Calculated properties

2H-molybdenum diselenide, Re substitutional on Mo; r²SCAN+rVV10 with HSE06 band edges (remark: spin-orbit coupling matters here, and is left out; less sure for a partly filled d or f shell); transition level above valence band (+1/0): 1.05 eV; transition level below conduction band (+1/0): 0.34 eV
reaction in water of the OH⁻ anion with the silicon nitride model compound Si(NHSiH3)(OH)2-NHSiH3 to break the Si–N bond, 3 added explicit waters, c(etchant) = 1 mol/L, along the associative path; LC-ωPBE-D3(BJ)/SMD//B3LYP-D4 (remark: this method missed its lab check; the change with temperature is unreliable; ωB97M-V's Si-N barriers are far below those from measured etch rates); log10 of the Eyring rate per bond in s⁻¹ (80 °C, 1 mol/L of etchant): 2.3
Pd2Si (palladium silicide) in P-62m, (10-11) surface plane, outer planes as cut: Pd/Si/PdSi/Si at depths of 0.0/0.2/0.7/1.2 Å; optB88-vdW//rev-vdW-DF2 (remark: not checked against measurements); surface energy (at mid-range chemical potentials): 1.5 J/m²
loss of SiH3 from Zr(SiH3)4 to give Zr(SiH3)3 in the gas phase; r²SCAN-D4//ωB97X-D3(BJ) (remark: not checked against measurements); bond dissociation energy at 0 K: 2.20 eV
single Mo adatom on Ir(111) covered by one pseudomorphic Cu layer; r²SCAN+rVV10 (remark: the added element's arrangement is assumed); distance to the nearest Cu atom (at the easiest hop's saddle): 2.44 Å; height above the clean surface's outermost atom (at the easiest hop's saddle): 1.37 Å; Bader charge (at the easiest hop's saddle): 0.46 e; magnitude of its Hirshfeld spin moment (at the easiest hop's saddle): 3.48 μB
asymmetric Σ3 [1-10] tilt boundary joining the (33-2) and (-1 -1 14) planes of two body-centred cubic tantalum grains; DFT-r2SCAN (remark: not checked against measurements); work of separation to the crystal's plain, relaxed faces: 4.89 J/m²; work of cleaving the perfect crystal on the boundary's planes: 5.69 J/m²
gaseous OsS2⁺, doublet, cation of: osmium disulfide; ωB97X-D3(BJ); Os-S distance (center to ligand): 2.008 Å; S-Os-S angle: 110 degrees
unsaturated bond on a Ga atom bonded to three N atoms, close to the interface of SiO2 on the polar faces of GaN, 0.7 Å into the GaN from interface 1, the Ga face, (0001), of GaN against SiO2, total charge 0, reaction: Ga• + NH3 → Ga-NH2 + H; LC-ωPBE + transition-state theory with a kT/h prefactor (remark: one path at one site in one model; the dangling bond's spin starts on another atom; the released atom ends up bonded, not free; not checked against measurements); log10 of the zero-point-corrected forward rate per second (at 125 °C): -2.5; log10 of the zero-point-corrected forward rate per second (at 400 °C): 4.1
gas-phase reaction Si(NMe2)2(OiPr)2 → Si(NMe2)(OiPr)2 + NMe2; PBE0-D3(BJ); Si-N distance to the leaving ligand in the reactant: 1.702 Å; total Wiberg-Mayer bond order to the leaving ligand: 0.84; relaxed force constant of the bond that breaks: 454 N/m; Bader charge on the leaving ligand in the reactant: -0.78 e; electronic dissociation energy to unrelaxed fragments: 431 kJ/mol
AlN(0001), with NH2 on three in four of the top Al atoms and NH3 on the rest, (cyclopentadienyl)trimethoxohafnium adsorbed, 1.00 nm² cell; rev-vdW-DF2//r²SCAN+rVV10 (remark: not checked against measurements; the polar slab has an unscreened field); molecular adsorption energy (negative if bound): -0.65 eV
OH on P's site in free-standing monolayer phosphorene; r²SCAN+rVV10 (remark: the carrier is lower when delocalised; such values missed their lab check); transition level above valence band (0/-1): 1.75 eV; transition level below conduction band (0/-1): -0.71 eV; transition level relative to the vacuum level (0/-1): -3.45 eV
CHCHCHCHCH on Co(0001); RPBE//rev-vdW-DF2 (remark: the same calculation in rev-vdW-DF2 missed its lab check); formation energy (against CH4(g) and H2(g)): 6.73 eV
gaseous SnMe3(O2CH)⁻, doublet, rearranged, anion of: (formato)trimethyltin; ωB97X-D3(BJ); Hirshfeld charge on the Sn atom: 0.34 e; Hirshfeld spin population on the Sn atom: 0.59
clean TiN(100), reaction MoO2Br2 → MoO2Br* + Br* at a full inhibitor layer of acetylacetone (enol) (bound by Hacac → C5H7O2* + ½ H2; 3.4 per nm²), 1.78 nm² slab cell, gas phase at 10 Pa; transition-state theory on r²SCAN+rVV10 (remark: not checked against measurements; from a constrained structure, not a true saddle; its electronic state is in doubt; the adsorbed precursor is ionized, so this holds only at about one per cell; the product can fall back, so it assumes a further step that takes 1 s; with estimated vibrations); log10 of the net rate per site in s⁻¹, ignoring competing reactions (250 °C): -7.1; log10 of the net rate per site in s⁻¹, ignoring competing reactions (400 °C): -8.7; log10 of the net rate per site in s⁻¹, ignoring competing reactions (550 °C): -9.6
Co/Si-terminated CoSi2(110) with an adlayer of O atoms, surface cell area 1.21 nm²; RPBE//rev-vdW-DF2 (remark: not checked against measurements; the surface itself rearranges; at best metastable in rev-vdW-DF2; the program warned about an electronic state; may be far too high, as forms that rebuild the surface were set aside); mean formation energy per adsorbate (19.8 per nm², against O2(g)): -2.69 eV
C49 zirconium disilicide, at the r2SCAN equilibrium geometry, lattice constants ordered c < a < b; r²SCAN with spin–orbit coupling + Boltzmann transport with a constant mean free path (remark: the same calculation in r2SCAN missed its lab check; a component's sign depends on the scattering that is assumed; so anisotropic that a polycrystal's value can lie far from the mean); ordinary weak-field Hall coefficient at 295 K (negative if electron-like) (field along a): -18.4 ×10⁻¹⁰ m³/C; ordinary weak-field Hall coefficient at 295 K (negative if electron-like) (field along b): -5.34 ×10⁻¹⁰ m³/C; ordinary weak-field Hall coefficient at 295 K (negative if electron-like) (field along c): -20.2 ×10⁻¹⁰ m³/C; ordinary weak-field Hall coefficient at 295 K (negative if electron-like) (averaged over directions): -14.6 ×10⁻¹⁰ m³/C